DFT results

Within r2SCAN+rVV10, a shorted metal-ferroelectric-metal structure of Pca2_1 Hf0.5Zr0.5O2(001) with Pd(110) as top and bottom electrodes (film of 8 cation layers, cation-ordered alloy, lattice-matched fcc Pd, sharp interfaces and one domain, cubic fluorite as the P = 0 reference, at the interface into which the polarization points) (remark: not checked against measurements; an electrode reconstructed) is found to have an out-of-plane separation Δz between the film's outermost cations and the electrode's terminating plane of 2.28 Å, a buckling of the interfacial electrode plane of 0.73 Å, a Bader charge per unit area of the electrode half nearer the interface of -2.12 e/nm², a mean Bader charge on the outermost oxygen atoms of the film of -1.23 e and a largest outward offset of the film's O from its terminal cation layer of 0.64 Å.